DFT results

C6H11NO5 (P1, no. 1) by HSE06+D3 => calculated band gap Eg 6.58 eV
C17H10FN3O2 (P-1, no. 2), P = 1.5 GPa by rVV10 => calculated band gap Eg 2.11 eV
Au2InSb (P4/mmm, no. 123) by HSE03 => calculated band gap Eg 0.00 eV
Ga2BN3 (Imm2), at 10 GPa by HSE06 => calculated band gap Eg 4.26 eV
Ni5Pt3Ge3Si5 (Cm, no. 8), P = 9 GPa by HISS => calculated band gap Eg 0.00 eV
SrP (Fm-3m, no. 225) by LDA => calculated band gap Eg 0.00 eV
TaNbCo6 (Pmm2) by OFR2 => calculated band gap Eg 0.00 eV
NbTi2Hf2N5 (R-3m, no. 166) by r2SCAN => calculated band gap Eg 0.00 eV